Calculated properties

| crystal | symmetry | system | functional | Voronoi spin population of the atom [electrons] |
|---|---|---|---|---|
| diamond cubic Si | Fd-3m | Al on Si's site next to a vacancy of Si, charge -2, spin 1/2, about C2h symmetry, nucleus: Si with 4 Si at 2.36 to 2.39 Å, 4.02 Å from the atom with the most spin, mean of 4 alike | DD-PBE0 on HSE06 geometries | 0.009 |